DFT-HSE06 run on single-atom Al adsorbate on the Se face of unsupported Janus 2H WSSe monolayer (remark: such sites, shapes and spins missed their lab check) finished: Al height above the top atomic layer in charge state 0 = 2.20 angstrom, Bader net charge on aluminum in charge state 0 = 0.56 e, d_min(Al–Se) in charge state -1 = 2.64 angstrom, Al height above the top atomic layer in charge state -1 = 2.12 angstrom, Bader net charge on aluminum in charge state -1 = 0.56 e